Computed values

compound	space group	system	functional	calculated width of the largest electronic gap close to EF [eV]	calculated energy separation between the highest filled and lowest empty states [eV]	total spin magnetic moment of the cell [μ_B]	maximum local spin moment [μ_B]
BaCdP2O7	P-1	neutral P-on-Cd antisite defect, 44-atom cell	hybrid DFT (HSE06)	2.961	2.961	1	0.258